Simulation summary

Calculations on NaIn2N2 in R-3m with r²SCAN+rVV10 yield a mass per unit volume of 5.64 g/cm^3, a signed distance to the hull of all other phases (positive above) of 169 meV atom⁻¹ and a crystal binding energy relative to isolated atoms of 3.22 eV atom⁻¹. Measurements on TaAgO3 (perovskite type) find a density of 9.244 g/cm³ (X-ray cell volume). Calculations on TaAgO3 in R-3c with r2SCAN yield a mass per unit volume of 9.23 g/cm^3, a signed distance to the hull of all other phases (positive above) of -1 meV atom⁻¹ and a crystal binding energy relative to isolated atoms of 6.10 eV atom⁻¹. With r2SCAN, we obtain for ZrSi2O6 in P-31m a mass per unit volume of 4.79 g/cm^3 and a signed distance to the hull of all other phases (positive above) of 134 meV atom⁻¹. Calculations on MgHfO2F2 in Cmmm with r2SCAN yield a mass per unit volume of 6.31 g/cm^3, a signed distance to the hull of all other phases (positive above) of 135 meV atom⁻¹ and a crystal binding energy relative to isolated atoms of 6.27 eV atom⁻¹. Calculations on Si7Se2 in I-4m2 with r²SCAN+rVV10 yield a mass per unit volume of 2.98 g/cm^3 and a crystal binding energy relative to isolated atoms of 4.45 eV atom⁻¹. Calculations on BeZn3S4 in R3m with r2SCAN yield a mass per unit volume of 3.78 g/cm^3, a signed distance to the hull of all other phases (positive above) of 37 meV atom⁻¹ and a crystal binding energy relative to isolated atoms of 3.51 eV atom⁻¹. In experiments on InS (orthorhombic, Pnnm), the density is 5.2 g/cm³ (298 K). With r²SCAN+rVV10, we obtain for InS in P63mc a mass per unit volume of 4.63 g/cm^3, a signed distance to the hull of all other phases (positive above) of 18 meV atom⁻¹ and a crystal binding energy relative to isolated atoms of 3.55 eV atom⁻¹. With r2SCAN, we obtain for ZrLu3N4 in Pm-3m a mass per unit volume of 10.87 g/cm^3, a signed distance to the hull of all other phases (positive above) of 7 meV atom⁻¹, a crystal binding energy relative to isolated atoms of 6.78 eV atom⁻¹ and a density of states at the Fermi level of 0.13 per eV per atom.